DFT (r2SCAN) run on rhombohedral barium gadolinium oxide Ba3Gd4O9 (space group R3, no. 146), neutral vacant Gd site (site 3 of 4), 32-atom supercell, elemental reference states (remark: doubtful) finished: energy of formation = 12.29 eV
r²SCAN+rVV10 run on Pb4Cd2Se3Te3 (space group Cm), neutral Te vacancy (site 3 of 3), 36-atom cell, from the pure elements finished: energy of formation = 2.19 eV
DFT (r2SCAN) run on KAcCl4 (space group P4/mmm), neutral K-on-Ac antisite, 24-atom cell, from the pure elements finished: energy of formation = 8.87 eV
hybrid DFT (HSE06) run on hexagonal intermetallic Zr2PtGa3 (space group P6_3/mmc, no. 194), neutral Zr on the Pt site, 36-atom supercell, elemental reference states (remark: doubtful: it includes the strain energy of another functional's geometry) finished: energy of formation = 2.44 eV
hybrid DFT (HSE06) run on cubic vanadium phosphide V3P (space group Pm-3n, no. 223), neutral vacant P site, supercell of 32 atoms, under vanadium-rich conditions (remark: doubtful: it includes the strain energy of another functional's geometry) finished: energy of formation = 3.59 eV
DFT (PBEsol) run on rhombohedral intermetallic TiNb2Mo4Al (space group R-3m, no. 166), neutral Al on the Nb site, 32-atom supercell, elemental reference states finished: energy of formation = 0.03 eV
DFT (PBEsol) run on hexagonal intermetallic Pd2Sn (space group P-62m, no. 189), neutral vacant Sn site (9-fold site), supercell of 27 atoms, under tin-rich conditions finished: energy of formation = 2.91 eV
r²SCAN+SOC run on orthorhombic intermetallic PtCu3Zn4 (space group Pmma, no. 51), neutral vacant Zn site (site 1 of 2), 32-atom supercell, elemental reference states (remark: doubtful: it includes the strain energy of another functional's geometry) finished: energy of formation = 1.32 eV
BEEF-vdW run on tetragonal intermetallic LaPd2Al2 (space group P4/nmm, no. 129), neutral La on the Al site (4-fold site), 30-atom supercell, elemental reference states (remark: doubtful: it includes the strain energy of another functional's geometry) finished: energy of formation = 1.51 eV
r²SCAN+SOC run on Pd14AuBi (space group P4/mmm), neutral Pd vacancy (site 5 of 5), 32-atom cell, from the pure elements (remark: doubtful: it includes the strain energy of another functional's geometry) finished: energy of formation = 1.04 eV
DFT (PBEsol) run on rhombohedral tungsten ruthenium germanide WRu3Ge4 (space group R3, no. 146), neutral Ge on the W site, 32-atom supercell, elemental reference states finished: energy of formation = 1.10 eV
PET-OMAD-S (machine-learned potential) run on tetragonal intermetallic La2Rh4GaSn3 (space group P-4m2, no. 115), neutral vacant Rh site (site 2 of 3), 30-atom supercell, elemental reference states finished: energy of formation = 0.88 eV
DFT (PBEsol) run on trigonal cadmium mercury telluride CdHg5Te6 (space group P3m1, no. 156), neutral vacant Te site (site 4 of 6), 36-atom supercell, elemental reference states finished: energy of formation = 1.65 eV
DFT (r2SCAN) run on Y3MnAl3Ge2 (space group P-62m), neutral Y-on-Al antisite, 27-atom cell, from the pure elements (remark: not the ground state) finished: energy of formation = 1.34 eV
r²SCAN+rVV10 run on orthorhombic intermetallic TiTa2NbCo8 (space group Pmm2, no. 25), neutral vacant Co site (site 1 of 4), 24-atom supercell, elemental reference states (remark: doubtful: it includes the strain energy of another functional's geometry) finished: energy of formation = 2.37 eV
MS-PBEl run on tetragonal intermetallic BaMg2InGa (space group I4mm, no. 107), neutral Ba on the Mg site, 25-atom supercell, elemental reference states (remark: doubtful: it includes the strain energy of another functional's geometry) finished: energy of formation = 1.25 eV
DFT (r2SCAN) run on tetragonal intermetallic ZrMnRh2 (space group P4/mmm, no. 123), neutral vacant Rh site, 32-atom supercell, elemental reference states (remark: not the ground state) finished: energy of formation = 2.30 eV
N12 run on tetragonal GeSc4Se3 (space group I4/mmm, no. 139), neutral vacant Se site (site 2 of 2), 32-atom supercell, elemental reference states (remark: doubtful: it includes the strain energy of another functional's geometry) finished: energy of formation = 3.77 eV
DFT (r2SCAN) run on monoclinic intermetallic W2Mo7Pt3 (space group Pm, no. 6), neutral vacant Mo site (site 3 of 4), 24-atom supercell, elemental reference states (remark: doubtful: it includes the strain energy of another functional's geometry) finished: energy of formation = 2.23 eV
PET-OMAD-S+D3(BJ) (machine-learned potential) run on CdHg2ZnS4 (space group R3m), neutral S vacancy (next to 3 Cd and 1 Hg), 32-atom cell, from the pure elements finished: energy of formation = 2.09 eV
BEEF-vdW run on cubic intermetallic ScPtNiSn (space group F-43m, no. 216), neutral vacant Sn site, 32-atom supercell, elemental reference states (remark: doubtful: it includes the strain energy of another functional's geometry) finished: energy of formation = 2.04 eV
hybrid DFT (HSE06) run on monoclinic platinum gallium silicide Pt2GaSi (space group P2_1/m, no. 11), neutral Ga self-interstitial, 32-atom supercell, elemental reference states (remark: doubtful: it includes the strain energy of another functional's geometry) finished: energy of formation = 2.51 eV
rVV10 run on orthorhombic ordered ZrI0.5Br2.5 (space group Amm2, no. 38), neutral vacant Br site (site 2 of 3), 32-atom supercell, elemental reference states finished: energy of formation = 3.87 eV
DFT (r2SCAN) run on Mg3Y3RhPd2 (space group P31m), neutral Pd vacancy, 27-atom cell, from the pure elements finished: energy of formation = 2.37 eV